DFT results

* Mn3SnC (space group Pm-3m): DFT (r2SCAN) principal EFG component Vzz at the Mn site -10.8 ×10²¹ V/m², manganese electric field gradient (EFG) asymmetry parameter 0.16, Mn quadrupolar coupling constant CQ (absolute value) 86.1 MHz, highest-frequency Mn NQR line 25.7 MHz, principal EFG component Vzz at the Sn site 4.84 ×10²¹ V/m², tin electric field gradient (EFG) asymmetry parameter 0.00
* Ba2In2Si3O10S (space group Pca21): DFT (r2SCAN) principal EFG component Vzz at the S site -8.60 ×10²¹ V/m², sulfur electric field gradient (EFG) asymmetry parameter 0.80, S quadrupolar coupling constant CQ (absolute value) 14.4 MHz, highest-frequency S NQR line 7.95 MHz